First-principles data

| compound | symmetry | method | remark | result |
|---|---|---|---|---|
| PmBN2 | R-3c | r2SCAN meta-GGA | - | distance to the next valence band 0.00 eV |
| BaSrGeS4 | P21/m, no. 11 | r2SCAN+rVV10 | - | distance to the next valence band 0.13 eV |
| BaCoIn3 | Pm-3m | r2SCAN meta-GGA | metallic, and in good metals electrons carry most of the heat | bulk over shear modulus 1.57; longitudinal sound speed 3.80 km/s; transverse sound speed 2.23 km/s; mean sound speed 2.47 km/s; Debye temperature 249 K; minimum lattice thermal conductivity 0.53 W/(m K) |
| La2LuS3 | P-3m1, no. 164 | r2SCAN meta-GGA | - | formation energy -2.3 eV/atom |
| Tl2Cu2Zr3S8 | C2/m, no. 12 | r2SCAN shifted to the HSE06 gap | - | calculated onset above band gap 0.17 eV; onset of direct absorption at 10 per μm 2.70 eV; direct absorption at 589 nm 4.2 per μm; efficiency of an ideal solar cell 0.5 μm thick by direct absorption 23.1 % |
| Zr6AgAu | I4/mmm, no. 139 | r2SCAN meta-GGA | - | elastic constant (C11) 147 GPa; elastic constant (C12) 86.4 GPa; elastic constant (C13) 94.0 GPa; elastic constant (C33) 143 GPa; elastic constant (C44) 69.2 GPa; elastic constant (C66) 64.9 GPa |
| Tm2MgGe2 | P4/mbm | r2SCAN meta-GGA | - | shear modulus 65.3 GPa; Young's modulus 155 GPa; Poisson ratio 0.19; density 7.90 g/cm³; hydrostatic bulk modulus 82.7 GPa; universal anisotropy index 0.30 |
| HgPuV2O8 | C2/m, no. 12 | r2SCAN+U | - | volume 17 Å³/atom |
| Ba2Pt4Zn5 | Fmmm, no. 69 | r2SCAN meta-GGA | - | permittivity at 633 nm (ε1) -3.4; permittivity at 633 nm (ε2) 18 |
| AgPH2Se2 | C2/m, no. 12 | r2SCAN+rVV10 | - | quadrupole coupling size (H) 0.111 MHz; highest NQR line (H) 0.084 MHz |
| Pt2NiIn | I4/mmm, no. 139 | r2SCAN meta-GGA | - | site moments (Pt) 0.10 μB; site moments (Ni) 0.84 μB |
| RhPt2Cu | R-3m, no. 166 | r2SCAN meta-GGA | - | field gradient Vzz (Rh) -1.71 ×10²¹ V/m²; field gradient's asymmetry (Rh) 0.00; field gradient Vzz (Cu) -2.22 ×10²¹ V/m²; field gradient's asymmetry (Cu) 0.00; quadrupole coupling size (Cu) 11.8 MHz; highest NQR line (Cu) 5.91 MHz |